1. 4H-SiC, (Sc_Si–C_i) defect complex, 4H polytype, charge 0, spin 1/2, on the quasi-cubic site of Si, about Cs symmetry, nucleus: Sc with 6 C at 2.09 to 2.61 Å, part of the defect, 2.34 Å from the atom with the most spin: r²SCAN on HSE06 geometries (remark: not checked against measurements) scandium-45 quadrupole coupling constant (QCC) -29.7 MHz